amorphous SiO₂ surface with 4.1 fluorine atoms per square nanometer, etch step (*O)SiF3 + HF(g) → *OH + SiF4(g) (HF breaking the last Si-O back bond; once the site has reacted with 2 HF), at the silicon atom originally bound to fluorine at 1.56, 1.57 and 1.57 Å and to oxygen at 1.60 Å, with the 1.60 Å bond being cleaved, 1.45 nm² slab model
functional: transition-state theory on r²SCAN+rVV10
remark: this method missed its lab check on barriers; one patch of a glass that a learned potential made; one site of one small amorphous model; the surface is metastable, as it has a lower form
log10 of the rate of crossing the barrier in s⁻¹ (from the gas at 1 Torr, per free site, 25 °C): -7.6
log10 of the rate of crossing the barrier in s⁻¹ (from the gas at 1 Torr, per free site, 250 °C): -3.5
log10 of the rate of crossing the barrier in s⁻¹ (from the gas at 1 Torr, per free site, 600 °C): -1.2
log10 of the rate constant of crossing the barrier in s⁻¹ (from the adsorbed state, 25 °C): -4.4
log10 of the rate constant of crossing the barrier in s⁻¹ (from the adsorbed state, 250 °C): 2.4
log10 of the rate constant of crossing the barrier in s⁻¹ (from the adsorbed state, 600 °C): 5.9

β-Si₃N₄(0001) surface with 6.0 NH₂ and 6.0 NH groups per nm², C atom (in a molecule with no bond to the surface; bonded to 3 H and C; one of 3 alike) of intact adsorbed (2,4-dimethylpentadienyl)(ethylcyclopentadienyl)ruthenium, coverage 0.67 × 10¹⁴ cm⁻²
functional: HSE06 ΔSCF on r²SCAN+rVV10 geometries
remark: not checked against measurements
core-level C 1s binding-energy shift (relative to C bonded to 3 H and C in gaseous Ru(EtCp)(dmpd), C-C 1.50 Å): -0.46 eV

Zr at the symmetric [11̄00] tilt grain boundary with (112̄3) boundary plane in hcp Ru, solute concentration at the boundary of 1 atom/0.83 nm²
functional: PBEsol
remark: only its sign in r2SCAN was checked against measurements
Rice-Wang change in the work of separation per solute atom (negative if embrittling) (solute left where the cleavage finds it): -0.33 eV

monoclinic HfO2 in P21/c, Si on Hf's site next to a vacancy of Hf, charge -3, C1 symmetry, local vibrational mode: the highest of 3, mainly a stretch of O-Si
functional: r2SCAN
share of the mode's kinetic energy (on an O 1.58 Å from the defect's Si): 0.53
share of the mode's kinetic energy (on the defect's Si): 0.36
share of the mode's kinetic energy (on an O 1.59 Å from the defect's Si): 0.09

H-terminated Si(110) (one H per top Si atom) with 2.4 H per nm² replaced by I, reaction H(surface) + HI(g) → I(surface) + H2(g), 1.25 nm² surface cell
functional: r²SCAN+rVV10
remark: this method missed its lab check on metals
mean reaction energy (from zero up to this coverage): -0.89 eV
mean reaction energy (from 0.8 per nm² up to this coverage): -0.89 eV

diffusion of the pair of substitutional Ni and a vacancy on Ru sites in bulk CsCl-type RuAl
functional: PBEsol
remark: not checked against measurements
migration barrier: 2.25 eV

amorphous indium-zinc oxide (5:1 In:Zn), O atom (bonded to 3 In and 1 Zn at 2.06 to 2.23 Å), quenched structure 6, no defects
functional: LAK on r²SCAN geometries
remark: such values missed their lab check; a learned potential made the glass
quadrupole coupling C_Q of ¹⁷O: 2.37 MHz

5-coordinated surface site of GaF₃ (011̄2), ligand transfer F* + SiCl(CH3)3 → Cl* + SiF(CH3)3, which hands Cl to a top Ga atom (originally bonded to 5 F), 2.01 nm² surface cell
functional: r²SCAN+rVV10
Bader charge of the reacting Ga atom at the transition state: 2.15 e
Bader charge of the reacting F atom at the transition state: -0.79 e
Bader charge of the reacting Si atom at the transition state: 2.88 e
Bader charge of the reacting Cl atom at the transition state: -0.60 e

wurtzite gallium nitride, scandium–cadmium complex (Sc_Ga–Cd_Ga), charge 0, spin 1/2, about Cs symmetry, nucleus: N with 2 Ga at 1.89 Å, 1 Sc at 2.04 Å and 1 Cd at 2.14 Å, 3.49 Å from the atom with the most spin
functional: HSE06
principal ¹⁴N hyperfine value (smallest in size): -1.92 MHz
principal ¹⁴N hyperfine value (middle in size): -1.98 MHz
principal ¹⁴N hyperfine value (largest in size): 8.59 MHz
core-polarization part of the isotropic ¹⁴N hyperfine coupling: -3.48 MHz

fifth transition state in the aqueous cleavage of the Si-O bond of SiF3-OAl(OH)2(H2O) (a cluster model of a silicate of Al) by H3PO4, 3 further explicit waters, etchant at 1 mol/L, associative path; at this point: Si-O breaks and H transfer
functional: B3LYP-D4/C-PCM
Si-O distance (bond to the leaving group): 2.851 Å
magnitude of the imaginary frequency: 562 cm-1

monoclinic gallium oxide, gold incorporated on the gallium sublattice, gallium site having 6 oxygen neighbours, mean distance 2.00 Å, excess of spin-up over spin-down worth 1 μB at charge -1 and 0 μB at charge -2
functional: HISS + one-dimensional multiphonon theory with HSE06 coupling
remark: it has rearranged away from the named sites; one vibration describes it poorly; such values missed their lab check badly, and real capture can be far faster
direct multiphonon capture cross-section at 300 K (electron capture at charge -1): 1.1e-21 cm²

Ni adatom on freestanding monolayer buckled arsenene
functional: dielectric-dependent range-separated hybrid r²SCAN
remark: depends on the cell's size; such values missed their lab check
transition level above valence band (+1/0): 0.45 eV
transition level below conduction band (+1/0): 2.63 eV
transition level relative to the vacuum level (+1/0): -5.84 eV